Computed values

Formula, Symmetry, System, Method, Result
Zr4NiS8, P3m1, "double counting: fixed, kelvin: 600", PBEsol+DMFT at 600 K with a fixed double counting, "magnetic ions' share of the states at the poorer edge of the gap by DMFT, taken as 0 if there is no gap or a wide band sets it 0.0 %"
SnKF5, P63/mmc, -, PBE, magnetic moment 0.0 μB/atom
ZnBiO2Cl, P4mm, compare: mixture, LDA, volume in LDA 16.91 Å³ per atom; formation energy in LDA -1.544 eV per atom
Sn3PtBa, I4mm, -, PBE, theoretical band gap 0.0 eV
AlB2-type NbB2, P6/mmm, -, PBE, bulk modulus 288 GPa
ZnHfNb2N4, Pnnm, -, r²SCAN, volume 11 Å³/atom
RaBiO2Br, Cmcm, -, HSE06, theoretical band gap 4.1 eV
CdSO4, Cmcm, -, HSE06, theoretical least direct gap 5.42 eV